Calculated properties

r²SCAN run on Mg2Pt4Ag2B in I4/mmm finished: resistivity ρ at 300 K = 8.3 uOhm cm
PBEsol run on InAuNiSn in P3m1, +1.5% biaxial strain in the (11-20) plane, other dimensions held finished: resistivity ρ at 300 K = 9.5 uOhm cm